First-principles data

Ba4AgZr3O12 (Im-3m) by r²SCAN => zirconium electric field gradient (EFG) asymmetry parameter 0.00, Zr quadrupolar coupling constant C$_Q$ (absolute value) 37.7 MHz, max. NQR freq. (Zr) 11.3 MHz
BaCu$_3$Se$_3$ (Pm-3n, no. 223) by r²SCAN => selenium electric field gradient (EFG) asymmetry parameter 0.00
filled skutterudite LaRu$_4$As$_{12}$ by r²SCAN => arsenic electric field gradient (EFG) asymmetry parameter 0.43, As quadrupolar coupling constant C$_Q$ (absolute value) 108 MHz, max. NQR freq. (As) 55.4 MHz
YMn3Al4O12 (Im-3) by r2SCAN+U => aluminum electric field gradient (EFG) asymmetry parameter 0.00, Al quadrupolar coupling constant C$_Q$ (absolute value) 0.396 MHz, max. NQR freq. (Al) 0.119 MHz, zz component of the O electric-field-gradient tensor in its principal axis system -3.99 ×10²¹ V/m², oxygen electric field gradient (EFG) asymmetry parameter 0.54, O quadrupolar coupling constant C$_Q$ (absolute value) 2.47 MHz